Calculated properties

crystal & space group & functional & remark & CBM effective mass [m₀] \\
\hline
Li2TiTeO6 & R3 & SCAN+rVV10 & doubtful & 1.21 \\
rhombohedral La$_{2}$LiNbO$_{6}$ & R3 & r2SCAN & doubtful & 2.14 \\
cubic InPtTa & F$\bar{4}$3m & LDA & - & 0.20 \\
rhombohedral AgC$_{2}$CuF$_{6}$O$_{6}$S$_{2}$ & R3 & r2SCAN+rVV10 & - & 1.06 \\
Cs2Rb2HFBr2 & P2/m & EV93 & - & 0.98 \\
monoclinic Cd$_{3}$ClI$_{2}$Sb & Pm & PBEsol & - & 0.14 \\
trigonal GeI$_{6}$RbSb & P312 & r2SCAN & - & 0.62 \\
rhombohedral In$_{2}$N$_{2}$Zr & R$\bar{3}$m & r2SCAN+rVV10 & - & 1.00 \\
Ba4SSe3 & Cmmm & LDA & doubtful & 0.41 \\
tetragonal GeSnTe$_{4}$ & P$\bar{4}$2c & HISS & doubtful: it relaxed to a cell whose proportions differ from the given one's by over 8% & 0.16 \\
monoclinic GeO$_{6}$Pt$_{2}$ & C2/m & r2SCAN+rVV10 & - & 0.91 \\
tetragonal BeMgS$_{4}$Zn$_{2}$ & P$\bar{4}$2m & r2SCAN & - & 0.26 \\
monoclinic BrN$_{3}$Sr & P2$_{1}$/m & r2SCAN+D3(BJ) & - & 1.09 \\
Al4P2BiSb & P-4m2 & r2SCAN+rVV10 & - & 0.25 \\
monoclinic HgMg$_{2}$O$_{3}$ & C2/c & HSE06 & - & 0.25 \\
Cu2SnBr6 & R-3 & r2SCAN+D3(BJ) & - & 0.23 \\
cubic BiLiRuZr & F$\bar{4}$3m & HSE06 & - & 0.57 \\
Al2AsSbO8 & Cmmm & LDA & - & 0.31 \\
orthorhombic BiO$_{4}$Se$_{2}$Y$_{3}$ & Amm2 & PBEsol & doubtful & 0.93 \\
orthorhombic Al$_{2}$Ga$_{3}$InN$_{6}$ & C222 & PBEsol & - & 0.19 \\
InPbCrF6 & P3 & rVV10 & - & 1.10 \\
SrCaS2O8 & R-3 & r2SCAN & - & 0.48 \\
Li2TiI6 & R-3 & rev-vdW-DF2 & doubtful & 1.65 \\
trigonal Al$_{2}$AsBP$_{2}$ & P3m1 & PBEsol & - & 0.34 \\